Simulation summary

Task: estimate the HSE06 hybrid DFT result for a (11-20)-oriented AcCsS2 surface (space group R3m) (8.8 Å film).
Answer: theoretical bandgap 3.21 eV